Calculated properties

| Crystal | Symmetry | Theory | Magnetic moment per atom [Bohr magnetons per atom] |
|---|---|---|---|
| tungsten iron phosphide W2Fe3P | P63/mmc | r²SCAN | 0.00 |